Relaxed structures from a DFT study of RuCl4 adsorbed on Ru(0001) precovered with 15.7 Zn per nm²

They can include metastable forms and reference structures, such as a clean host or a free molecule. Learned potentials proposed many of the starting structures, and made any amorphous part.

A slab (Cl4Ru65Zn16), relaxed in rev-vdW-DF2 with the first 32 atoms held:
85
Lattice="10.8425 0 0 -5.4212 9.3898 0 0 0 25" pbc="T T F"
Ru 0 1.565 6
Ru 2.711 1.565 6
Ru 5.421 1.565 6
Ru 8.132 1.565 6
Ru -1.355 3.912 6
Ru 1.355 3.912 6
Ru 4.066 3.912 6
Ru 6.777 3.912 6
Ru -2.711 6.26 6
Ru 0 6.26 6
Ru 2.711 6.26 6
Ru 5.421 6.26 6
Ru -4.066 8.607 6
Ru -1.355 8.607 6
Ru 1.355 8.607 6
Ru 4.066 8.607 6
Ru 1.355 0.783 8.138
Ru 4.066 0.783 8.138
Ru 6.777 0.783 8.138
Ru 9.487 0.783 8.138
Ru 0 3.13 8.138
Ru 2.711 3.13 8.138
Ru 5.421 3.13 8.138
Ru 8.132 3.13 8.138
Ru -1.355 5.477 8.138
Ru 1.355 5.477 8.138
Ru 4.066 5.477 8.138
Ru 6.777 5.477 8.138
Ru -2.711 7.825 8.138
Ru 0 7.825 8.138
Ru 2.711 7.825 8.138
Ru 5.421 7.825 8.138
Ru 0.006 1.562 10.274
Ru 2.716 1.564 10.254
Ru 5.429 1.563 10.274
Ru 8.139 1.564 10.255
Ru -1.346 3.907 10.256
Ru 1.358 3.907 10.255
Ru 4.072 3.906 10.259
Ru 6.784 3.905 10.258
Ru 5.427 6.247 10.261
Ru -2.704 6.259 10.26
Ru 0.006 6.255 10.256
Ru 2.715 6.259 10.261
Ru -4.054 8.607 10.258
Ru -1.348 8.604 10.255
Ru 1.363 8.604 10.257
Ru 4.067 8.607 10.258
Ru 4.08 0.784 12.336
Ru 6.775 0.784 12.338
Ru 2.707 3.129 12.333
Ru 8.145 3.13 12.335
Ru -1.349 5.471 12.341
Ru 1.358 5.47 12.342
Ru 0.004 7.82 12.345
Ru 5.426 7.824 12.31
Ru 1.354 0.783 12.385
Ru 9.499 0.781 12.385
Ru 0.006 3.129 12.36
Ru 5.427 3.124 12.363
Ru 4.059 5.475 12.374
Ru 6.794 5.474 12.376
Ru -2.701 7.817 12.372
Ru 2.714 7.817 12.372
Zn 2.747 1.591 14.515
Zn 8.1 1.591 14.516
Zn -1.344 3.917 14.546
Zn 1.349 3.917 14.545
Zn 4.035 3.869 14.537
Zn 6.811 3.869 14.541
Zn 0.003 6.239 14.516
Zn 5.423 6.23 14.451
Zn -4.079 8.607 14.492
Zn 4.085 8.604 14.495
Zn -1.308 8.652 14.519
Zn 1.313 8.652 14.518
Zn 0.003 1.622 14.615
Zn 5.424 1.576 14.56
Zn -2.65 6.225 14.558
Zn 2.656 6.224 14.557
Ru 5.43 7.658 16.535
Cl 5.431 5.275 16.827
Cl -3.033 7.505 16.759
Cl 3.051 7.506 16.761
Cl 0.008 0.637 16.894

A slab (Cl4Ru65Zn16), relaxed in rev-vdW-DF2 with the first 32 atoms held:
85
Lattice="10.8425 0 0 -5.4212 9.3898 0 0 0 25" pbc="T T F"
Ru 0 1.565 6
Ru 2.711 1.565 6
Ru 5.421 1.565 6
Ru 8.132 1.565 6
Ru -1.355 3.912 6
Ru 1.355 3.912 6
Ru 4.066 3.912 6
Ru 6.777 3.912 6
Ru -2.711 6.26 6
Ru 0 6.26 6
Ru 2.711 6.26 6
Ru 5.421 6.26 6
Ru -4.066 8.607 6
Ru -1.355 8.607 6
Ru 1.355 8.607 6
Ru 4.066 8.607 6
Ru 1.355 0.783 8.138
Ru 4.066 0.783 8.138
Ru 6.777 0.783 8.138
Ru 9.487 0.783 8.138
Ru 0 3.13 8.138
Ru 2.711 3.13 8.138
Ru 5.421 3.13 8.138
Ru 8.132 3.13 8.138
Ru -1.355 5.477 8.138
Ru 1.355 5.477 8.138
Ru 4.066 5.477 8.138
Ru 6.777 5.477 8.138
Ru -2.711 7.825 8.138
Ru 0 7.825 8.138
Ru 2.711 7.825 8.138
Ru 5.421 7.825 8.138
Ru 0.006 1.565 10.256
Ru 2.715 1.563 10.256
Ru 5.428 1.561 10.255
Ru 8.141 1.56 10.255
Ru -1.35 3.909 10.271
Ru 1.359 3.907 10.256
Ru 4.074 3.906 10.26
Ru 6.783 3.902 10.258
Ru -2.698 6.259 10.258
Ru 0.009 6.254 10.255
Ru 2.715 6.257 10.258
Ru 5.419 6.261 10.262
Ru -4.057 8.604 10.259
Ru -1.349 8.604 10.256
Ru 1.365 8.602 10.274
Ru 4.071 8.605 10.259
Ru 1.359 0.784 12.342
Ru 4.069 0.781 12.344
Ru 6.783 0.77 12.335
Ru 9.499 0.786 12.335
Ru 2.711 3.126 12.343
Ru 1.358 5.466 12.334
Ru 6.784 5.473 12.31
Ru 0.014 7.826 12.336
Ru 0.005 3.127 12.358
Ru 5.42 3.125 12.37
Ru 8.143 3.131 12.385
Ru -1.351 5.467 12.386
Ru 4.066 5.465 12.375
Ru -2.707 7.828 12.37
Ru 2.715 7.822 12.363
Ru 5.433 7.832 12.375
Zn 5.402 6.272 14.45
Zn 5.442 1.5 14.516
Zn 8.14 1.52 14.517
Zn 0.013 1.57 14.545
Zn 2.696 1.572 14.515
Zn 1.357 3.899 14.545
Zn 6.786 3.922 14.494
Zn -2.715 6.247 14.495
Zn 0.043 6.275 14.517
Zn 2.661 6.251 14.539
Zn -1.289 8.622 14.516
Zn 4.049 8.655 14.539
Zn -1.303 3.882 14.617
Zn 4.012 3.878 14.556
Zn 1.371 8.599 14.56
Zn -4.064 8.672 14.556
Ru 6.632 5.557 16.535
Cl 5.308 3.575 16.764
Cl 4.564 6.749 16.819
Cl -3.157 7.695 16.763
Cl -2.16 4.373 16.895

A slab (Cl4Ru65Zn16), relaxed in rev-vdW-DF2 with the first 32 atoms held:
85
Lattice="10.8425 0 0 -5.4212 9.3898 0 0 0 25" pbc="T T F"
Ru 0 1.565 6
Ru 2.711 1.565 6
Ru 5.421 1.565 6
Ru 8.132 1.565 6
Ru -1.355 3.912 6
Ru 1.355 3.912 6
Ru 4.066 3.912 6
Ru 6.777 3.912 6
Ru -2.711 6.26 6
Ru 0 6.26 6
Ru 2.711 6.26 6
Ru 5.421 6.26 6
Ru -4.066 8.607 6
Ru -1.355 8.607 6
Ru 1.355 8.607 6
Ru 4.066 8.607 6
Ru 1.355 0.783 8.138
Ru 4.066 0.783 8.138
Ru 6.777 0.783 8.138
Ru 9.487 0.783 8.138
Ru 0 3.13 8.138
Ru 2.711 3.13 8.138
Ru 5.421 3.13 8.138
Ru 8.132 3.13 8.138
Ru -1.355 5.477 8.138
Ru 1.355 5.477 8.138
Ru 4.066 5.477 8.138
Ru 6.777 5.477 8.138
Ru -2.711 7.825 8.138
Ru 0 7.825 8.138
Ru 2.711 7.825 8.138
Ru 5.421 7.825 8.138
Ru -1.351 3.904 10.248
Ru 4.072 3.909 10.243
Ru -4.062 8.605 10.248
Ru 1.365 8.608 10.248
Ru 0.009 1.558 10.274
Ru 2.715 1.562 10.27
Ru 5.426 1.56 10.262
Ru 8.14 1.56 10.266
Ru 1.362 3.907 10.256
Ru 6.783 3.91 10.262
Ru -2.707 6.257 10.259
Ru 0.009 6.255 10.257
Ru 2.719 6.257 10.256
Ru 5.426 6.258 10.27
Ru -1.351 8.605 10.259
Ru 4.076 8.603 10.274
Ru 9.497 0.777 12.341
Ru 2.725 3.139 12.335
Ru 5.411 3.136 12.323
Ru -1.355 5.457 12.336
Ru 4.065 5.46 12.335
Ru -2.714 7.827 12.348
Ru 0.018 7.835 12.336
Ru 1.358 0.77 12.368
Ru 4.075 0.774 12.381
Ru 6.774 0.775 12.362
Ru 0.002 3.129 12.36
Ru 8.137 3.135 12.362
Ru 1.374 5.466 12.367
Ru 6.789 5.474 12.381
Ru 2.712 7.824 12.359
Ru 5.434 7.829 12.368
Zn 0.021 6.247 14.414
Zn 2.711 1.603 14.525
Zn 5.411 1.628 14.525
Zn 8.14 1.56 14.512
Zn 1.38 3.852 14.54
Zn 6.717 3.891 14.525
Zn 5.389 6.24 14.525
Zn -2.697 6.265 14.495
Zn 2.776 6.269 14.54
Zn -1.353 8.593 14.495
Zn -0.004 1.55 14.55
Zn -1.359 3.833 14.562
Zn 4.061 3.915 14.553
Zn -4.109 8.633 14.607
Zn 4.076 8.618 14.55
Zn 1.422 8.65 14.562
Ru -1.158 6.928 16.526
Cl -2.203 4.788 16.771
Cl 0.918 5.736 16.776
Cl 0.164 8.909 16.771
Cl -3.217 8.112 16.886

A slab (Cl4Ru65Zn16), relaxed in rev-vdW-DF2 with the first 32 atoms held:
85
Lattice="10.8425 0 0 -5.4212 9.3898 0 0 0 25" pbc="T T F"
Ru 0 1.565 6
Ru 2.711 1.565 6
Ru 5.421 1.565 6
Ru 8.132 1.565 6
Ru -1.355 3.912 6
Ru 1.355 3.912 6
Ru 4.066 3.912 6
Ru 6.777 3.912 6
Ru -2.711 6.26 6
Ru 0 6.26 6
Ru 2.711 6.26 6
Ru 5.421 6.26 6
Ru -4.066 8.607 6
Ru -1.355 8.607 6
Ru 1.355 8.607 6
Ru 4.066 8.607 6
Ru 1.355 0.783 8.138
Ru 4.066 0.783 8.138
Ru 6.777 0.783 8.138
Ru 9.487 0.783 8.138
Ru 0 3.13 8.138
Ru 2.711 3.13 8.138
Ru 5.421 3.13 8.138
Ru 8.132 3.13 8.138
Ru -1.355 5.477 8.138
Ru 1.355 5.477 8.138
Ru 4.066 5.477 8.138
Ru 6.777 5.477 8.138
Ru -2.711 7.825 8.138
Ru 0 7.825 8.138
Ru 2.711 7.825 8.138
Ru 5.421 7.825 8.138
Ru 2.714 1.558 10.25
Ru 8.138 1.561 10.241
Ru 5.43 6.257 10.247
Ru 0.008 1.559 10.265
Ru 5.427 1.562 10.262
Ru -1.352 3.911 10.266
Ru 1.361 3.908 10.268
Ru 4.074 3.908 10.261
Ru 6.781 3.905 10.254
Ru -2.701 6.257 10.269
Ru 0.004 6.255 10.25
Ru 2.717 6.259 10.261
Ru -4.055 8.605 10.269
Ru -1.345 8.604 10.271
Ru 1.362 8.604 10.264
Ru 4.068 8.605 10.253
Ru 6.792 0.788 12.329
Ru 9.475 0.783 12.329
Ru 2.726 3.115 12.347
Ru 8.13 3.109 12.328
Ru 1.357 5.489 12.347
Ru 6.786 5.469 12.337
Ru -2.704 7.821 12.341
Ru 5.424 7.829 12.336
Ru 1.364 0.783 12.374
Ru 4.066 0.78 12.358
Ru 0.003 3.126 12.375
Ru 5.427 3.13 12.384
Ru -1.344 5.477 12.375
Ru 4.078 5.479 12.357
Ru 0.002 7.816 12.361
Ru 2.72 7.821 12.383
Zn 1.337 3.897 14.447
Zn -0.059 1.538 14.528
Zn 5.452 1.52 14.522
Zn -1.407 3.873 14.527
Zn 4.068 3.928 14.524
Zn 6.825 3.913 14.532
Zn 2.73 6.25 14.526
Zn -2.734 6.266 14.533
Zn 5.493 6.3 14.487
Zn -4.069 8.579 14.53
Zn -1.365 8.6 14.548
Zn 4.094 8.647 14.529
Zn 1.335 8.653 14.52
Zn 2.73 1.489 14.582
Zn 8.115 1.551 14.557
Zn -0.049 6.311 14.584
Ru 2.522 4.579 16.567
Cl 1.944 2.267 16.8
Cl 0.245 5.283 16.805
Cl 4.789 3.94 16.902
Cl 3.164 6.842 16.904

A slab (Cl4Ru65Zn16), relaxed in rev-vdW-DF2 with the first 32 atoms held:
85
Lattice="10.8425 0 0 -5.4212 9.3898 0 0 0 25" pbc="T T F"
Ru 0 1.565 6
Ru 2.711 1.565 6
Ru 5.421 1.565 6
Ru 8.132 1.565 6
Ru -1.355 3.912 6
Ru 1.355 3.912 6
Ru 4.066 3.912 6
Ru 6.777 3.912 6
Ru -2.711 6.26 6
Ru 0 6.26 6
Ru 2.711 6.26 6
Ru 5.421 6.26 6
Ru -4.066 8.607 6
Ru -1.355 8.607 6
Ru 1.355 8.607 6
Ru 4.066 8.607 6
Ru 1.355 0.783 8.138
Ru 4.066 0.783 8.138
Ru 6.777 0.783 8.138
Ru 9.487 0.783 8.138
Ru 0 3.13 8.138
Ru 2.711 3.13 8.138
Ru 5.421 3.13 8.138
Ru 8.132 3.13 8.138
Ru -1.355 5.477 8.138
Ru 1.355 5.477 8.138
Ru 4.066 5.477 8.138
Ru 6.777 5.477 8.138
Ru -2.711 7.825 8.138
Ru 0 7.825 8.138
Ru 2.711 7.825 8.138
Ru 5.421 7.825 8.138
Ru 0.012 1.565 10.257
Ru 2.718 1.562 10.256
Ru 5.429 1.561 10.257
Ru 8.133 1.565 10.258
Ru -1.349 3.909 10.273
Ru 1.361 3.911 10.253
Ru 4.074 3.91 10.274
Ru 6.784 3.911 10.255
Ru -2.701 6.255 10.256
Ru 0.003 6.255 10.256
Ru 2.716 6.253 10.259
Ru 5.429 6.253 10.258
Ru -4.059 8.607 10.26
Ru -1.35 8.602 10.257
Ru 1.36 8.606 10.26
Ru 4.072 8.595 10.261
Ru 4.071 0.777 12.345
Ru 9.492 0.781 12.31
Ru 2.724 3.132 12.337
Ru 5.42 3.131 12.338
Ru 1.352 5.477 12.334
Ru 6.789 5.478 12.335
Ru -2.704 7.819 12.341
Ru 0.003 7.817 12.343
Ru 1.365 0.774 12.372
Ru 6.78 0.774 12.373
Ru -0.001 3.13 12.384
Ru 8.145 3.128 12.385
Ru -1.35 5.476 12.36
Ru 4.072 5.472 12.363
Ru 2.704 7.822 12.374
Ru 5.439 7.821 12.375
Zn -0.012 1.565 14.49
Zn 2.758 1.61 14.519
Zn 5.38 1.609 14.518
Zn 8.151 1.562 14.496
Zn 1.392 3.938 14.516
Zn 6.745 3.938 14.517
Zn 2.68 6.216 14.537
Zn 5.456 6.216 14.542
Zn -2.698 6.264 14.546
Zn -0.006 6.264 14.545
Zn -1.352 8.586 14.517
Zn 4.069 8.577 14.45
Zn 4.069 3.924 14.56
Zn -1.352 3.968 14.615
Zn -4.005 8.572 14.558
Zn 1.302 8.571 14.558
Ru 9.503 0.614 16.534
Cl 1.041 0.464 16.758
Cl 7.124 0.46 16.762
Cl 4.086 7.62 16.826
Cl -1.347 2.982 16.895
